Formula, Space group, System, Theory, Remark, "Lowest (most negative or least positive) strain derivative of the formation energy among defect orientations, (001) biaxial tension, charge state +1, Fermi level at the valence band maximum [meV/%]", "Largest (most positive) strain derivative of the formation energy among defect orientations, (001) biaxial tension, charge state +1, Fermi level at the valence band maximum [meV/%]", "Strain derivative of the defect formation energy for uniaxial stress along [110] (tensile strain positive), charge state +1, EF at the VBM, minimum over defect orientations [meV/%]", "Strain coefficient of the formation energy (tension positive) for uniaxial loading along [110] with free lateral relaxation, most positive over orientations, charge +1, Fermi level at EV [meV/%]"
bixbyite In₂O₃, Ia3̄, "chromium replacing indium, lowest-energy structure taken separately for each charge", DFT-r2SCAN, the supercell may bias an open shell's anisotropy; not checked against measurements, 96, 111, 29, 37